Calculated properties

Ir1 Ru5 [Cmmm, #65], ε$_{biax}$ = -2% in the (001) plane by r²SCAN → density of states N(E) averaged over approximately E$_F$ ± 0.2 eV 0.946 states/eV per atom, strain energy 21.53 meV per atom, half-trace of the in-plane stress tensor (compression negative) -12.43 GPa
Ag1 Ti1 [Pm$\bar{3}$m, #221] by GGA-PBEsol → density of states N(E) averaged over approximately E$_F$ ± 0.2 eV 0.955 states/eV per atom, mean carrier speed at the Fermi energy 2.867 10⁵ m/s, spin polarization near the Fermi level -2.09 %, max. atomic spin moment m$_s$ 0.751 μB
In4 Ir1 [Im$\bar{3}$m, #229], at the lattice parameters of CoIn$_4$ by GGA-PBEsol → density of states N(E) averaged over approximately E$_F$ ± 0.2 eV 0.735 states/eV per atom
Al1 Co3 Ti2 [P4/mmm, #123] by LDA → density of states N(E) averaged over approximately E$_F$ ± 0.2 eV 1.174 states/eV per atom, max. atomic spin moment m$_s$ 0.000 μB
TlGaSTe [P3m1], +3% biaxial strain in the (0001) plane, other dimensions held by r2SCAN+D4 → density of states N(E) averaged over approximately E$_F$ ± 0.2 eV 0.069 states/eV per atom
FeB-type manganese monoboride [Pnma, #62] by PBEsol+SOC → density of states N(E) averaged over approximately E$_F$ ± 0.2 eV 0.599 states/eV per atom, max. atomic spin moment m$_s$ 1.822 μB, largest orbital moment magnitude on any atom 0.014 μB
CsCl-type cadmium(II) telluride by WC → density of states N(E) averaged over approximately E$_F$ ± 0.2 eV 0.758 states/eV per atom, mean carrier speed at the Fermi energy 7.511 10⁵ m/s
niobium hemicarbide [P$\bar{3}$m1, #164] by AM05 → density of states N(E) averaged over approximately E$_F$ ± 0.2 eV 0.497 states/eV per atom, mean carrier speed at the Fermi energy 2.921 10⁵ m/s
ThSi2-type yttrium disilicide [I4$_1$/amd, #141], ε$_{biax}$ = +2.4% in the (001) plane by r2SCAN+D3(BJ) → density of states N(E) averaged over approximately E$_F$ ± 0.2 eV 0.443 states/eV per atom, strain energy 3.769 meV per atom, half-trace of the in-plane stress tensor (compression negative) 0.437 GPa
Ga1 Pd1 [Pm$\bar{3}$m, #221] by r²SCAN → density of states N(E) averaged over approximately E$_F$ ± 0.2 eV 0.325 states/eV per atom, mean carrier speed at the Fermi energy 9.217 10⁵ m/s, shear modulus (VRH average) 29.12 GPa, polycrystalline Young's modulus (Hill) 82.18 GPa, C$_{11}$ 174.2 GPa, C$_{12}$ 143.4 GPa
CoNi5Cu4 [P4/mmm] by GGA-PBEsol → density of states N(E) averaged over approximately E$_F$ ± 0.2 eV 1.093 states/eV per atom, max. atomic spin moment m$_s$ 1.651 μB
C2 Hf5 P2 Zr1 [Amm2, #38], (100) plane strained biaxially by +3%, remaining dimensions unchanged by GGA-PBEsol → density of states N(E) averaged over approximately E$_F$ ± 0.2 eV 0.380 states/eV per atom, strain energy 34.40 meV per atom, half-trace of the in-plane stress tensor (compression negative) 10.90 GPa
ordered BaIn$_{2.5}$Al$_{1.5}$ [P$\bar{4}$m2, #115], P = 0.5 GPa by LDA (remark: doubtful) → density of states N(E) averaged over approximately E$_F$ ± 0.2 eV 0.293 states/eV per atom
Al1 Nb1 Ru2 [P4/mmm, #123], ε$_{biax}$ = -1.5% in the (100) plane by r²SCAN → density of states N(E) averaged over approximately E$_F$ ± 0.2 eV 0.285 states/eV per atom, mean carrier speed at the Fermi energy 4.609 10⁵ m/s, strain energy 10.08 meV per atom, half-trace of the in-plane stress tensor (compression negative) -7.187 GPa
In4 Pt1 [Im$\bar{3}$m, #229] by TPSS (remark: doubtful) → density of states N(E) averaged over approximately E$_F$ ± 0.2 eV 0.552 states/eV per atom
Ni3 Pt3 Ti2 [Pmmm, #47], +0.5% uniaxial strain parallel to [010] by GGA-PBEsol (remark: doubtful: the average over energy may be far from the value at the Fermi level itself, and can even change the other way) → density of states N(E) averaged over approximately E$_F$ ± 0.2 eV 0.335 states/eV per atom
ordered BaSi$_{1.5}$Ge$_{0.5}$ [Imm2, #44] by GGA-PBEsol → density of states N(E) averaged over approximately E$_F$ ± 0.2 eV 0.540 states/eV per atom
K2TaBr6 [Fm-3m], +0.75% biaxial strain in the (001) plane by r²SCAN → density of states N(E) averaged over approximately E$_F$ ± 0.2 eV 0.987 states/eV per atom, strain energy 0.202 meV per atom, half-trace of the in-plane stress tensor (compression negative) 0.141 GPa
O1 Sc2 Y2 [P4/mmm, #123], P = 6 GPa by GGA-PBEsol → density of states N(E) averaged over approximately E$_F$ ± 0.2 eV 0.988 states/eV per atom
CsCl-type TiIr by r²SCAN → density of states N(E) averaged over approximately E$_F$ ± 0.2 eV 1.512 states/eV per atom, mean carrier speed at the Fermi energy 3.488 10⁵ m/s
Au1 Cu3 Zn1 [C2/c, #15] by GGA-PBEsol → density of states N(E) averaged over approximately E$_F$ ± 0.2 eV 0.285 states/eV per atom
Tl1 Y3 [Pm$\bar{3}$m, #221], ε$_{biax}$ = +0.75% in the (111) plane by HSE → density of states N(E) averaged over approximately E$_F$ ± 0.2 eV 1.348 states/eV per atom, mean carrier speed at the Fermi energy 2.587 10⁵ m/s, strain energy 0.686 meV per atom, half-trace of the in-plane stress tensor (compression negative) 0.643 GPa
rhombohedral elemental bismuth [R$\bar{3}$m, #166] by WC (remark: doubtful: the k-mesh, or the interpolation on it, may be too coarse) → density of states N(E) averaged over approximately E$_F$ ± 0.2 eV 0.119 states/eV per atom
B1 Ga2 Mn2 Y2 [C2/m, #12], (100) plane strained biaxially by +1%, remaining dimensions unchanged by GGA-PBEsol → density of states N(E) averaged over approximately E$_F$ ± 0.2 eV 0.625 states/eV per atom, strain energy 2.683 meV per atom, half-trace of the in-plane stress tensor (compression negative) 2.521 GPa
Ag1 Er1 Pb1 [P$\bar{6}$2m, #189] by WC → density of states N(E) averaged over approximately E$_F$ ± 0.2 eV 6.198 states/eV per atom, spin polarization near the Fermi level -92.93 %, max. atomic spin moment m$_s$ 2.440 μB
C1 Hf2 Te1 [P6$_3$/mmc, #194] by LDA → density of states N(E) averaged over approximately E$_F$ ± 0.2 eV 0.205 states/eV per atom
Al2 Ni1 Ru1 [P4/mmm, #123] by LDA → density of states N(E) averaged over approximately E$_F$ ± 0.2 eV 0.263 states/eV per atom, mean carrier speed at the Fermi energy 5.763 10⁵ m/s
hafnium monosilicide [Cmmm, #65] by optB88-vdW → density of states N(E) averaged over approximately E$_F$ ± 0.2 eV 0.437 states/eV per atom, mean carrier speed at the Fermi energy 5.377 10⁵ m/s
B5N4Sb [Imm2] by vdW-DF3-opt1 → density of states N(E) averaged over approximately E$_F$ ± 0.2 eV 0.166 states/eV per atom
Ag5 Al1 Pd1 [P1, #1] by LDA → density of states N(E) averaged over approximately E$_F$ ± 0.2 eV 0.311 states/eV per atom
Cr1 O6 Pb2 W1 [Fm$\bar{3}$m, #225], +0.8% uniaxial strain parallel to [110] by r²SCAN → density of states N(E) averaged over approximately E$_F$ ± 0.2 eV 0.222 states/eV per atom, spin polarization near the Fermi level -99.92 %, max. atomic spin moment m$_s$ 2.581 μB, strain energy 0.420 meV per atom, uniaxial stress (tension positive) 1.562 GPa
Al1 Mn2 [P$\bar{6}$2m, #189] by SCAN+rVV10 → density of states N(E) averaged over approximately E$_F$ ± 0.2 eV 0.713 states/eV per atom, spin polarization near the Fermi level -18.29 %, max. atomic spin moment m$_s$ 3.005 μB